* Ba2SrCu3F14 (C2/c), neutral Cu vacancy, site 4a at 0 0 0, Cu-rich: r2SCAN ΔE_f 5.09 eV
* BaGeS₄Si (P2₁/m), S-site F (F(S)), Wyckoff position 4f (0.29, 0.5, 0.59), growth conditions most favorable for the defect: r2SCAN+rVV10 with HSE06 band edges formation energy with the Fermi level at midgap 1.01 eV
* Ca₄O₉Ta₂ (P2₁/c), (001) slab, terminated by a half-occupied layer of Ca over O, from the bulk band edges: HSE06 electron affinity χ -0.57 eV
* zircon (O₄SiZr), F–Y defect pair (F(O)–Y(Zr)): HSE06 trap level E_t − E_v (+/0) 0.02 eV, trap depth E_c − E_t (+/0) 6.43 eV
* Bi₂CuKS₄ (Cmc2₁), Cu-site Fe (Fe(Cu)): r2SCAN with HSE06 band edges (remark: further charges may be stable) trap level E_t − E_v (2+/+) 0.87 eV, trap depth E_c − E_t (2+/+) 0.63 eV, trap level E_t − E_v (+/0) 1.47 eV, trap depth E_c − E_t (+/0) 0.03 eV
* HfO₄Ti (I4₁/a), (112) slab, terminated by O over 2 O: r2SCAN surface formation energy 1.36 J/m2
* KLaS₂ (R-3m), H in an interstitial position (Hᵢ): r2SCAN+rVV10 with HSE06 band edges trap level E_t − E_v (+/-) 2.18 eV, trap depth E_c − E_t (+/-) 1.31 eV
* La₅NO₂S₄ (C2/m), La-site Pm (Pm(La)), atomic position 4i: 0.08, 0, 0.59: r2SCAN with HSE06 band edges no-phonon line energy for electron trapping by the defect in charge state +1 2.08 eV, reorganisation energy λ for electron capture by a centre of charge +1 0.56 eV, mean phonon energy of the q → q − 1 electron-capture transition with q = +1 38 meV, lower-bound estimate of the Huang–Rhys parameter S for electron trapping in charge state +1 14.7, classical barrier for electron capture by multiphonon emission at a center of charge +1 1.03 eV, E_em (radiative e⁻ capture, initial charge +1) 1.52 eV